Formula  Space group  Theory  Result
tetragonal Ga3Zn4CuBa2  P-4m2, #115  r²SCAN  PDOS(E_F) of barium 5d orbitals per eV per atom of Ba 0.61; PDOS(E_F) of copper 3d orbitals per eV per atom of Cu 0.074; PDOS(E_F) of zinc 3d orbitals per eV per atom of Zn 0.012; PDOS(E_F) of gallium 4s orbitals per eV per atom of Ga 0.033; PDOS(E_F) of gallium 4p orbitals per eV per atom of Ga 0.61
orthorhombic Ga3Pt5  Cmmm, #65  r²SCAN  PDOS(E_F) of platinum 5d orbitals per eV per atom of Pt 0.29; PDOS(E_F) of gallium 4s orbitals per eV per atom of Ga 0.040; PDOS(E_F) of gallium 4p orbitals per eV per atom of Ga 0.23